| formula | symmetry | theory | remark | result |
|---|---|---|---|---|
| triclinic ordered CaSi1.5Ge0.5O5 | P-1, triclinic | r²SCAN | doubtful | hole mass (harmonic mean over directions) 2.678 m_e |
| monoclinic Ti3N4 | C2/m, monoclinic | GLLB-SC | - | hole mass (harmonic mean over directions) 0.756 m_e |
| rhombohedral Ge3Si11 | R3m, rhombohedral | AM05 | - | hole mass (harmonic mean over directions) 0.188 m_e |
| tetragonal ordered AgBr0.75I0.25 | I-42m, tetragonal | PBEsol | - | hole mass (harmonic mean over directions) 0.438 m_e; shear modulus (Hill average) 4.54 GPa; Young's modulus (Hill average) 13.06 GPa; elastic constant C11 38.76 GPa; elastic constant C12 34.25 GPa; elastic constant C13 34.19 GPa |
| tetragonal GaNaSe2 | I-42d, tetragonal | PBEsol | - | hole mass (harmonic mean over directions) 0.451 m_e; elastic constant C11 63.40 GPa; elastic constant C12 25.10 GPa; elastic constant C13 25.82 GPa; elastic constant C33 24.22 GPa |
| Mg2BeZn3Te6 | P3m1 | LDA | - | hole mass (harmonic mean over directions) 0.277 m_e |
| SrAg2Se2 | I4/mmm | PBEsol | doubtful | hole mass (harmonic mean over directions) 0.820 m_e |
| In4GeSb2Se | I-42m | HSE06 | doubtful: the gap is so narrow that the bands may be inverted | hole mass (harmonic mean over directions) 0.046 m_e |
| Al3As2Sb | Imm2 | LDA | doubtful | hole mass (harmonic mean over directions) 0.207 m_e |
| orthorhombic Ba3Br5Cl | Amm2, orthorhombic | TASK | doubtful | hole mass (harmonic mean over directions) 1.467 m_e |
| rhombohedral Sc4ZnAs4S | R3m, rhombohedral | PBEsol | - | hole mass (harmonic mean over directions) 2.032 m_e |
| Ag2HgSiTe2Se2 | Pc | TASK | - | hole mass (harmonic mean over directions) 0.374 m_e |
| rhombohedral Mg2NBr | R-3m, rhombohedral | LDA | - | hole mass (harmonic mean over directions) 0.543 m_e; shear modulus (Hill average) 56.84 GPa; Young's modulus (Hill average) 140.3 GPa; elastic constant C11 217.1 GPa; elastic constant C12 47.15 GPa |
| monoclinic ScCdCuS3 | Cm, monoclinic | HISS | doubtful | hole mass (harmonic mean over directions) 0.785 m_e |
| trigonal ordered Cd0.125Hg0.5Zn0.375Te | P3m1, trigonal | r2SCAN+D4 | doubtful: the gap is so narrow that the bands may be inverted | hole mass (harmonic mean over directions) 0.084 m_e |
| ScAsO3 | R3m | PBEsol | - | hole mass (harmonic mean over directions) 1.809 m_e; shear modulus (Hill average) 30.80 GPa; Young's modulus (Hill average) 82.93 GPa; elastic constant C11 181.5 GPa; elastic constant C12 105.5 GPa |
| hexagonal AgRbTe | P-6m2, hexagonal | PBEsol | - | hole mass (harmonic mean over directions) 0.223 m_e; shear modulus (Hill average) 14.79 GPa; Young's modulus (Hill average) 37.56 GPa; elastic constant C11 73.59 GPa; elastic constant C12 35.43 GPa |
| orthorhombic HgSrBaP2 | Cmc2_1, orthorhombic | mBEEF | - | hole mass (harmonic mean over directions) 0.334 m_e |
| monoclinic ordered Sr2Cd0.5Hg0.5As2 | Cm, monoclinic | SG4 | doubtful: the gap is so narrow that the bands may be inverted | hole mass (harmonic mean over directions) 0.153 m_e |
| tetragonal TaRb2CsSe4 | I-42m, tetragonal | r²SCAN | - | hole mass (harmonic mean over directions) 1.321 m_e |
| monoclinic Mo3S2SeTe3 | Cm, monoclinic | SCAN+rVV10 | - | hole mass (harmonic mean over directions) 1.147 m_e |
| orthorhombic AgNaS | Cmme, orthorhombic | PBEsol | - | hole mass (harmonic mean over directions) 0.811 m_e; shear modulus (Hill average) 6.93 GPa; Young's modulus (Hill average) 19.33 GPa; Poisson's ratio (Hill average) 0.394; longitudinal speed of sound in a polycrystal 3.217 km/s |
| LiSc2NbO6 | R3 | LDA | - | hole mass (harmonic mean over directions) 2.872 m_e |
| tetragonal Tl3H2F | I4/mmm, tetragonal | MVS | doubtful | hole mass (harmonic mean over directions) 0.757 m_e |